r2SCAN meta-GGA gives InSn₄Bi in C2/m, #12 an In-site Vzz of 8.06 ×10²¹ V/m², an asymmetry parameter of the electric field gradient at In of 0.52, an abs(CQ) for In of 150 MHz, a highest zero-field quadrupole resonance frequency of the In nuclei of 24.5 MHz, a Bi-site Vzz of -12.7 ×10²¹ V/m² and an asymmetry parameter of the electric field gradient at Bi of 0.10.